Simulation summary

| Crystal | System | Method | Remark | log10 k$_{fwd}$ (s⁻¹) at 200 °C | log10 k$_{fwd}$ (s⁻¹) at 300 °C | log10 k$_{fwd}$ (s⁻¹) at 400 °C | log10 of the backward rate constant in site⁻¹ s⁻¹ at 300 °C and unit coverages |
|---|---|---|---|---|---|---|---|
| reaction Ru(cod)(CO)2* → Ru(CO)2* + cod* on Ru(0001) | cod: 1,5-cyclooctadiene | harmonic transition-state theory on RPBE//rev-vdW-DF2 | a much lower path may exist; DFT didn't follow the whole path; the saddle is mainly another motion than the bond's breaking | -7.8 | -3.9 | -1.2 | 1.3 |